Simulation summary

La3Co (001) surface (space group Pnma), d_slab = 6.5 Å by r²SCAN -> mean distance to the nearest neighbour 2.548 Å, distance between the film's outermost nuclei 5.603 Å, shortest distance between two atoms 2.198 Å